Computed values

Calculations on Y on Ru's site in amorphous Ru50Zr50 (mean over sites) with PBEsol on r2SCAN geometries (remark: not checked against measurements; a learned potential made the glass; only 1 site gave a value; sites were chosen for an easy hop of the host's atom) yield a migration barrier into a neighboring Ru vacancy of 0.20 eV.

With PBEsol ΔSCF on HSE06 geometries, we obtain for an N atom (bonded to 1 Si at 1.68 Å and 3 Ga at 2.05 to 2.07 Å; bonded to the added Si; 1.4 Å into the GaN from the interface at the Ga face (0001) of GaN) at a Ga dangling bond (backed by three N) with Si in place of the Ga (charge +2; 1.3 Å into the GaN from the interface at the Ga face (0001) of GaN) in a stack of GaN with SiO2 films on its polar faces (remark: atoms' shifts narrowly missed their lab check; one small model of the interface) a XPS binding-energy shift of N 1s from the same atom's defect-free value of 1.70 eV, an initial-state term of ΔEB(N 1s) relative to the same atom in the defect-free model of 1.65 eV and a final-state relaxation contribution to the N 1s BE shift vs. the same atom with no defect of 0.05 eV.

Calculations on N diffusion along the coincidence interface of Ru(0001) with Ti(0001) (heterointerface cell of 16:13 surface cells at 13.9°, Ti lattice strained to fit by 2.2% and 2.2%) with RPBE (remark: the same calculation in r2SCAN missed its lab check; an idealized interface; the defect probably lies lower away from the interface) yield a N_i migration barrier, [2-1-10] direction of 0.42 eV and a N_i migration barrier, [01-10] direction of 0.42 eV.

With harmonic transition-state theory on r2SCAN+rVV10//rev-vdW-DF2, we obtain for the reaction Sc(Cp)* → Sc(cyclo[CCHCHCHCH])* + H* on Al/Sc-terminated Al3Sc(111) precovered with 6.9 Sc per nm² (1.16 nm² cell) (remark: the same calculation in rev-vdW-DF2 missed its lab check on clean surfaces' barriers; may include the slab's own magnetism; the program warned about an electronic state) a log10 of the forward rate coefficient in s⁻¹ at 200 °C of 9.5, a log10 of the forward rate coefficient in s⁻¹ at 300 °C of 9.9, a log10 of the forward rate coefficient in s⁻¹ at 400 °C of 10.3 and a base-10 logarithm of the per-site reverse rate constant in s⁻¹ at 300 °C and unit coverages of 1.2.

With r2SCAN on r2SCAN+rVV10 geometries, we obtain for a C atom (bonded to 3 H, and to Ru of the surface) of intact adsorbed CH3 on Ru(0001), with a full layer of H in fcc hollows (coverage 0.99 per nm²) (remark: at best metastable, as a reacted form is lower) a ground-state q_Bader(C) of -0.14 e, a Bader charge on C in the core-hole state, including the charge of the hole of -1.13 e and a Bader electrons gained by the adsorbate upon core-hole creation (overestimates the charge transfer) of 0.68.

With ωB97M-V//r2SCAN+rVV10, we obtain for the reaction Ge* + 4 HCOOH(g) → Ge vacancy holding 4 H + Ge(HCOO)4(g) at a top Ge atom (originally bonded to 5 O) on clean rutile GeO2(110) surface (1.43 nm² supercell) (remark: r2SCAN+rVV10 missed its lab check on which materials etch; sensitive to the slab's thickness) an energy change of the overall reaction per etched atom of -1.32 eV.

Calculations on the reactant complex of the gas-phase protolysis Sc(acac)3 + CH3OH → Sc(CH3O)(acac)2 + Hacac (singlet; Hacac: acetylacetone (enol), acac: acetylacetonate) with ωB97M-V//ωB97X-D3(BJ) (remark: not checked against measurements) yield a ΔH_298 with respect to the isolated reactants of -37.1 kJ mol⁻¹.

With RPBE on r2SCAN geometries, we obtain for Fe migration by the vacancy mechanism in HfC (Fm-3m) (on C's site, paired with a vacancy of C) (remark: the same calculation in r2SCAN missed its lab check) an activation energy of diffusion at a fixed vacancy concentration of 2.13 eV.

Calculations on a Zr atom (in C9H17N2Zr; bonded to 2 N and 5 C, and to O of the surface) of the adsorbed product of the step O-H* + ZrCp(NMe2)3 → O-Zr(C5H5)(NMe2)2* + HNMe2 on amorphous Ta2O5 surface at a coverage of 4.7 OH per nm² (surface concentration Γ = 0.79 nm⁻²) with r2SCAN ΔSCF on r2SCAN+rVV10 geometries (remark: its lab check passed, but had no case like this; one small patch, and a learned potential made the glass; the surface is metastable, as it has a lower form; its calibration, in a metal, may not carry over; the product may have lower forms; less sure for a transition metal in a compound) yield a Zr 3d5/2 BE (vs. E_vac of the adsorbate-free surface, one-point calibration to experiment) of 185.63 eV.

With ωB97X-D3(BJ), we obtain for gaseous La(iPr-fmd)3⁺ (doublet, cation of: tris(N,N'-diisopropylformamidinato)lanthanum) a zero-point energy of 17.696 eV.

Calculations on a surface C atom (bonded to C and 3 Si; 0.1 Å above the adsorbate-free surface's top heavy atom) beside adsorbed atomic O on non-passivated (11-20) surface of 4H-SiC (surface concentration Γ = 0.93 nm⁻²) with r2SCAN+rVV10 (remark: a bond of the surface opens) yield a r(C-C) of 1.58 angstrom, a shortest C–Si bond length of 1.90 angstrom and a longest C–Si bond length of 1.94 angstrom.

With B3LYP-D4/C-PCM, we obtain for TS3 (Si–N bond cleavage by H3PO4, Si nitride model cluster Si(NH2)2(OH)-NHSiH3, aqueous phase) (4 further explicit waters, etchant at 1 mol/L, associative path; at this point: Si-O forms) a d(Si–N) for the bond to the leaving group of 1.735 angstrom, a magnitude of the imaginary wavenumber of 67 cm-1, an internuclear distance of the nascent Si–O bond of 2.489 angstrom and a ∠(incoming group···central atom–leaving group) of 177 degrees.